First-principles data

Sc3MnN (R-3c) / MVS / density of states within about 0.4 eV of the Fermi level: 0.650 states/eV per atom / spin polarisation near the Fermi level: -42.83 % / largest spin moment on one atom: 4.117 μB
PbF3, (001) film, about 9 Å thick, with Br for the outermost F / MVS / electron affinity: 5.11 eV
Ga4PdIr2Ba (R-3m, No. 166) / r2SCAN / lattice constant a: 4.269 Å / lattice constant c: 28.89 Å / density: 9.913 g/cm³ / mean distance to the nearest neighbour: 2.662 Å / shortest distance between two atoms: 2.559 Å
(11-20)-oriented BiAuPd4Mg2 surface (R-3m, No. 166), 6.8 Å film / HSE12s / work function: 4.50 eV